DFT results

Valence-band holes in O6Se2Ti (P2_1/c, no. 14) was studied in r²SCAN + SOC, where its peak τ-scaled power factor σS²/τ at 300 K equals 21 ×10¹⁰ W/(m K² s), its peak τ-scaled power factor σS²/τ at 600 K equals 34 ×10¹⁰ W/(m K² s) and its peak τ-scaled power factor σS²/τ at 900 K equals 37 ×10¹⁰ W/(m K² s).

Within r²SCAN + SOC, electrons in Ag2Al2Se3S (C2) is found to have a peak τ-scaled power factor σS²/τ at 300 K of 1.7 ×10¹⁰ W/(m K² s), a peak τ-scaled power factor σS²/τ at 600 K of 4.8 ×10¹⁰ W/(m K² s) and a peak τ-scaled power factor σS²/τ at 900 K of 8.6 ×10¹⁰ W/(m K² s).